Computed values

According to ωB97M-V/SMD//B3LYP-D4, aqueous-phase HCl attack cleaving the W–N linkage of the WO2(OH)-NHWO2OH cluster representing an oxidized tungsten nitride surface (3 further explicit waters, etchant at 1 mol/L, its parts already together, a path on which the metal first binds the new group) (remark: this method missed its lab check; the change with temperature is unreliable; the metal has fewer neighbors than in many solids, so may react far more easily than its film; the metal may hold too few waters; ωB97M-V's barriers on metals are below measured ones; forms with a further bridge, which can be much lower, were left out) has a ΔG‡(80 °C, largest rise from reactants or any earlier minimum) of 30.4 kJ/mol and a log10 of the Eyring rate constant per bond (s⁻¹) at 80 °C and 1 M preassociated etchant of 8.4.
According to ωB97M-V/SMD//B3LYP-D4, the aqueous reaction of water with the SiGe model cluster SiH2(GeH3)-GeH3 that breaks the Si–Ge bond (4 further explicit waters, in pure water, direct path with no adduct) (remark: this method missed its lab check; the change with temperature is unreliable; ωB97M-V's barriers for Ge and SiGe are far above those from measured etch rates) has a ΔG‡(80 °C, largest rise from reactants or any earlier minimum) of 129.4 kJ/mol, a log10(k_Eyring/s⁻¹) per bond at 80 °C in pure water of -6.3, a ΔG‡(160 °C, largest rise from reactants or any earlier minimum) of 144.5 kJ/mol and a log10(k_Eyring/s⁻¹) per bond at 160 °C in pure water of -4.5.